Simulation summary

| formula | symmetry | system | method | remark | result |
|---|---|---|---|---|---|
| NbInO₄ | C2/m | - | DFT (PBEsol) | - | static dielectric constant ε_0 12.7 |
| Sn₃Mg₂S₃Se₂ | R3̄m | - | optB88-vdW | - | enthalpy of formation -0.90 eV atom⁻¹ |
| MgCd2SeSTe | Cm | - | vdW-DF2 | - | Θ_D (elastic) 192.4 K |
| PtAuRuTi | Pmmm | at the lattice parameters of TiRuIrPt | HSE06 hybrid DFT | - | calculated E_gap 0.00 eV |
| Zn₃Cd₃MgSe₇ | R3m | - | r2SCAN meta-GGA | - | lattice parameter along the a axis 4.164 angstrom; unit-cell parameter c 72.11 angstrom; density ρ 5.109 g/cm³; mean NN distance 2.515 angstrom |
| YTeI | P4/nmm | - | r2SCAN meta-GGA | - | density ρ 5.923 g/cm³; mean NN distance 3.110 angstrom; lattice parameter along the a axis 4.841 angstrom; unit-cell parameter c 8.216 angstrom; average distance from the I site to its 8 nearest neighbors 3.334 angstrom |
| MoCs₂F₅ | P4/mmm | - | r²SCAN+D3(BJ)-ATM | not the ground state | largest atomic spin magnetic moment 1.942 μ_B |
| W8SiGe3 | P422 | - | r2SCAN meta-GGA | - | calculated E_gap 0.00 eV |
| Pt₂MgSrSi₂ | P3̄m1 | - | HSE06 hybrid DFT | - | bulk modulus B_0 98 GPa |
| RhIr₃Fe₂Ta₂ | Fmmm | - | DFT (PBEsol) | - | softest optical mode frequency at q = 0 (negative if unstable) 74.27 cm^-1 |
| TaKAs₂ | I4̄2d | biaxial ε_∥ = +1.6%, (001) plane | PET-OMat-S (machine-learned potential) | - | V/N 35.0 Å3/atom |
| AlInS₃ | C2/m | - | PBEsol+D3(BJ) | doubtful: it includes the strain energy of another functional's geometry | enthalpy of formation -0.82 eV atom⁻¹ |
| cubic Laves phase Co₂Zr | - | under uniaxial strain of +1.6% in the [001] direction | r2SCAN meta-GGA | - | calculated E_gap 0.00 eV |
| ZrPt2S2Se4 | Cm | - | r²SCAN+D3(BJ) | without LO-TO splitting | highest-frequency Γ mode without LO–TO splitting 356 cm^-1 |
| Rb3KI4 | Cmmm | -3% biaxial strain in the (001) plane | r2SCAN meta-GGA | - | longest K bond length in the first coordination shell 3.604 angstrom; out-of-plane strain ε_⊥ for the (001) orientation 2.537 % |
| Mn₃MgSeTe₃ | C2 | - | optPBE-vdW | - | largest atomic spin magnetic moment 4.183 μ_B |
| tetragonal InAgS₂ | - | under uniaxial strain of +2% in the [100] direction | SevenNet-0 (machine-learned potential) | without LO-TO splitting | highest-frequency Γ mode without LO–TO splitting 291 cm^-1 |
| MgCaC₃ | Pmn2₁ | - | TM | - | enthalpy of formation 0.00 eV atom⁻¹ |
| BiS₂ | C2/m | - | HSE06+D3(BJ) | - | calculated direct gap E_g,dir 1.859 eV |
| MgRbH₂F | P4/mmm | under uniaxial strain of +2.25% in the [110] direction | DD-RSH-CAM | - | calculated direct gap E_g,dir 6.697 eV |
| PbSnAu₂Ag₂O₄ | C2 | biaxial ε_∥ = -1%, (001) plane | r2SCAN meta-GGA | doubtful | average high-frequency dielectric constant 7.905; orientationally averaged refractive index in the long-wavelength limit 2.812 |
| AlIn₂Ti₃ | P4/mmm | at the lattice parameters of Sc₃In₂Al | AM05 | - | mean density of states in a window of roughly ±0.2 eV centred on E_F 1.118 states/eV per atom |
| Nb₂TiSi₂C₅ | R3m | - | DFT (PBEsol) | - | second-order elastic constant C33 313.1 GPa; second-order elastic constant C44 28.71 GPa; Poisson's ratio (Voigt–Reuss–Hill average) 0.356; speed of sound (longitudinal, polycrystalline) 7.669 km/s; S-wave velocity of the polycrystalline material 3.629 km/s; Θ_D (elastic) 526.6 K |
| Al₈P₅Sb₃ | Pm | biaxial ε_∥ = +2.25%, (010) plane | PBEsol+D3 | - | calculated E_gap 0.20 eV |